First-principles data

IrTe3 (Im-3, cubic), (100) slab | r2SCAN+rVV10 | work function 4.95 eV
Au2Be2Cu4Te3 (P-4m2, tetragonal), (114) slab | r2SCAN meta-GGA | work function 4.61 eV